[r²SCAN] Pr6Fe13Bi in I4/mcm: formation energy from the elements = -0.1 eV atom⁻¹
[r²SCAN] Sr4Zr3O10 in Pbca: formation energy from the elements = -3.5 eV atom⁻¹
[r2SCAN+U] CsPbNiF6 in P312: formation energy from the elements = -2.4 eV atom⁻¹
[r²SCAN] Ca2GeS4 in P21: formation energy from the elements = -1.6 eV atom⁻¹
[r²SCAN] RbLiMo3O10 in Pnma: formation energy from the elements = -2.2 eV atom⁻¹
[r²SCAN] Sr3Ac2UN6 in C2/m: formation energy from the elements = -1.3 eV atom⁻¹
[r2SCAN+rVV10] Pd3P2Se6S2 in P-3m1: formation energy from the elements = -0.3 eV atom⁻¹
[r²SCAN] AuSb2P in Pmm2: formation energy from the elements = 0.0 eV atom⁻¹